Within r2SCAN+rVV10, intermetallic In₄Bi₅ (C2/m) is found to have a L* (CIELAB colour) of 96, a CIELAB a* of 0.00, a CIE b* of 0.00 and a C* of 0.00.
intermetallic Ti₄Ir₃Zn (Fmmm) was studied in DFT (r2SCAN), where its L* (CIELAB colour) equals 78, its CIELAB a* equals 2, its CIE b* equals 5 and its C* equals 6.
Within DFT (r2SCAN), calcium nickel protactinium sulfide (CaNiPaS₄) (P2₁/m) is found to have a L* (CIELAB colour) of 64, a CIELAB a* of 2, a CIE b* of 8 and a C* of 9.
barium nickel silicide (Ba₂NiSi₃) (P6̄2m) was studied in DFT (r2SCAN), where its L* (CIELAB colour) equals 66, its CIELAB a* equals -2, its CIE b* equals -3 and its C* equals 4.
Within DFT (r2SCAN), zirconium gold aluminum silicide (Zr₃AuAl₃Si₂) (P6̄2m) is found to have a L* (CIELAB colour) of 78, a CIELAB a* of 0.00, a CIE b* of 5 and a C* of 5.
SrZr2Pt2 (I4/mmm) was studied in DFT (r2SCAN), where its L* (CIELAB colour) equals 72, its CIELAB a* equals -4, its CIE b* equals 0.00 and its C* equals 4.
Within DFT (r2SCAN), intermetallic Zr₃PtAu₂Al₃ (P6̄2m) is found to have a L* (CIELAB colour) of 77, a CIELAB a* of 3, a CIE b* of -2 and a C* of 3.
Within DFT (r2SCAN), TaW4 (I4/m) is found to have a L* (CIELAB colour) of 79, a CIELAB a* of 2, a CIE b* of 3 and a C* of 4.
Within DFT (r2SCAN), Ba2Ir2Zn3Ga (Cm) is found to have a L* (CIELAB colour) of 79, a CIELAB a* of 0.00, a CIE b* of 4 and a C* of 4.
Within DFT (r2SCAN), Y2Ir3Si4 (Cmce) is found to have a L* (CIELAB colour) of 72, a CIELAB a* of 1, a CIE b* of 4 and a C* of 4.
Within DFT (r2SCAN), BiZr4N2S (P-6m2) is found to have a L* (CIELAB colour) of 80, a CIELAB a* of 1, a CIE b* of 5 and a C* of 5.
intermetallic PtCu₁₅Au₄ (P4/mmm) was studied in DFT (r2SCAN), where its L* (CIELAB colour) equals 84, its CIELAB a* equals 1, its CIE b* equals 8 and its C* equals 8.
intermetallic Mn₃Co₃Ga₂ (Pmmm) was studied in DFT (r2SCAN), where its L* (CIELAB colour) equals 78, its CIELAB a* equals 0.00, its CIE b* equals 1 and its C* equals 1.
Within DFT (r2SCAN), intermetallic ScHf₂Ti₃ (P6̄2m) is found to have a L* (CIELAB colour) of 82, a CIELAB a* of 0.00, a CIE b* of 1 and a C* of 1.
intermetallic Mg₂ZrAl (P4/mmm) was studied in DFT (r2SCAN), where its L* (CIELAB colour) equals 77, its CIELAB a* equals 3, its CIE b* equals 4 and its C* equals 5.
intermetallic Nb₆RhSn (Pm3̄) was studied in DFT (r2SCAN), where its L* (CIELAB colour) equals 85, its CIELAB a* equals -1, its CIE b* equals 4 and its C* equals 4.